| Crystal | Case | Functional | Average of the Ti–O(C=O) bond lengths [angstrom] | Average Ti–O_w bond distance [angstrom] | Number of H-bonds donated to outer-shell waters | n_HB accepted from outer-shell waters |
|---|---|---|---|---|---|---|
| aqueous [Ti(C₅H₇O₂)(H₂O)₄]²⁺ ion | octahedral, doublet, ligand bound by 2 carbonyl O; ligand, in any protonation state: acetylacetonate | B3LYP-D4/C-PCM with 12 explicit outer waters | 1.996 | 2.078 | 8 | 2 |